Simulation summary

Q: What does r2SCAN+rVV10 give for Ta4NbFe (space group C2/m) (remark: doubtful: it includes the strain energy of another functional's geometry)?
A: The ΔE_mix vs. C2/m Ta5Fe and C2/m Nb5Fe is -16.97 meV per atom.